Calculated properties

| Compound | Space group | Theory | Theoretical energy gap [eV] | measured |
|---|---|---|---|---|
| gamma-KNO3 | - | DFT-HSE06 | 5.2 | - |
| WAs2Te2 | P3m1 | DFT-HSE06 | 1.1 | - |
| KTaO3 | Pm-3m | DFT-HSE06 | 3.6 | band gap = 3.6 eV (n-type) |
| tetragonal Ti3Ta2Sb | P4/mmm | DFT-r2SCAN | 0.0 | - |
| Rb2ScInF6 | Fm-3m | DFT-HSE06 | 4.7 | - |
| monoclinic IrSbAs | P21/c | DFT-r2SCAN | 1.0 | IrSbAs (phase not stated): band gap = 0.4 eV (ceramic, approximate thermal gap, sintered sample, data up to 800 K, resistivity versus temperature) |
| stannite Cu2CdSiTe4 | - | DFT-HSE06 | 1.3 | - |
| rhombohedral CaHgO2 | R-3m | r²SCANh | 3.7 | - |
| monoclinic Cs2ZnGeS4 | C2 | DFT-HSE06 | 4.1 | - |
| orthorhombic WO2F2 | Fmm2 | r²SCAN+rVV10 | 3.2 | - |
| Li2CaSiO4 | Pmc21 | DFT-HSE06 | 7.0 | - |
| Hg3TiMoO2F8 | Pc | DFT-HSE06 | 3.3 | - |